Simulation summary

Formula & Symmetry & Theory & Calculated band gap [eV] \\
\hline
CuMnO2 & P-1 & PBEsol & 0.61 \\